Simulation summary

formula	system	functional	remark	result
low-density a-InGaZnO4 (ρ = 5.53 g/cm³)	H atom (of a hydroxyl; nearest O at 0.968 and 2.88 Å; its O has Zn at 2.03 Å (which has 4 O), Zn at 2.05 Å (4 O), In at 2.47 Å (6 O)) at interstitial H (charge +1; as a hydroxyl; nearest metals Zn at 2.5 Å, Zn at 2.5 Å, In at 2.8 Å, Zn at 3.4 Å and In at 3.5 Å)	HSE06 on r²SCAN geometries	such values missed their lab check, which had only other elements; a learned potential made the glass	C_Q(²H) 0.304 MHz; quadrupolar asymmetry 0.02
gas-phase reaction Ru(C2H5)Cp(CO)2 + cyclo[OSiH2OSiH2] → Ru(OSiH2OSiH2CH2CH3)Cp(CO)2	second reactant: a molecular model of a siloxane ring of two Si; surface modeled: silica	ωB97M-V//ωB97X-D3(BJ)	not checked against measurements; part of the path wasn't followed, so the barrier may be higher	ΔH‡ (298 K, singlet path, vs. separated reactants) 173.7 kJ mol⁻¹
GaN:Mg (P6₃mc) with [Mg] = 9.2×10²⁰ cm⁻³ (2.08% of Ga sites)	periodic neutral impurities, r2SCAN lattice of the undoped host, spin-orbit coupling neglected	HSE06 on r²SCAN geometries	this method missed its lab check	ΔEBM (pristine host, rigid-band model, equal hole density) 0.245 eV; rigid-band m*_opt of the dopant-free host at matched hole concentration 1.38 m_0; unscreened plasma frequency ħω_p (rigid-band model of the undoped host, same hole density) 0.957 eV
dissociation of BF(NH2) into B(NH2) and F in the gas phase	-	ωB97M-V//ωB97X-D3(BJ)	not checked against measurements	bond strength (BDE, 0 K) 5.45 eV